DFT results

| formula | space group | case | method | result | lab value |
|---|---|---|---|---|---|
| Pt2Pd3Si4 | P3m1 | - | BEEF-vdW | cell volume per atom 16.6 Å^3/atom | - |
| Cu2TiTe3 | P2_1/m | - | r2SCAN+D3(BJ) | average nearest-neighbor distance at the 10-coordinate Ti site 2.845 Å | - |
| 2H-niobium diselenide | - | -1% uniaxial strain parallel to [11-20] | PBEsol+DMFT | largest persistent d-electron local moment in the paramagnet 0.272 Bohr magnetons; max. d-shell μ_inst 1.712 Bohr magnetons; quasiparticle mass enhancement factor m*/mb 1.194 | - |
| FeCo2Ge | P4/mmm | biaxial ε∥ = -0.8%, (001) plane | PBEsol+DMFT | largest persistent d-electron local moment in the paramagnet 2.439 Bohr magnetons; max. d-shell μ_inst 2.666 Bohr magnetons | - |
| W3TiS7Te | P3m1 | - | r2SCAN+D3(BJ) | ΔHf -0.94 eV per atom | - |
| NbMoN2 | P-6m2 | - | PBEsol | DOS near EF (about ±0.2 eV) 0.439 states/eV per atom; average Fermi velocity 4.989 10⁵ m/s; isotropic shear modulus μ (Hill approximation) 201.0 GPa; Hill-averaged Young's modulus 507.6 GPa; single-crystal elastic constant C11 616.6 GPa; single-crystal elastic constant C12 187.2 GPa | - |
| Mn2AlGaGe2 | Imma | spins alternating (110) planes | HSE06 | calculated VBM–CBM gap 0.00 eV | - |
| zinc-blende magnesium telluride | - | - | HSE06 | calculated minimum direct energy gap 3.247 eV | band gap 3.4 eV (zincblende, direct, low temperature) |